DFT results

[DFT (r2SCAN)] Hf2TiGe2 in P4/mbm: formation energy from the elements = -0.7 eV per atom
[MGGAC] BaBF5 in Pmn21, no. 31: median optical excitation energy = 18.53 eV
[revTPSS] Mg6SnSiNF in F-43m, -2.4% uniaxial strain along [111]: cell volume per atom = 16 Å³/atom
[DFT-PBEsol] Y2CoCu in P4/mmm, no. 123 (remark: not the ground state): C12 = 55.14 GPa, C13 = 57.14 GPa, C33 = 133.6 GPa, C44 = 33.46 GPa, largest atomic spin magnetic moment = 0.704 μB, VRH Poisson's ratio = 0.310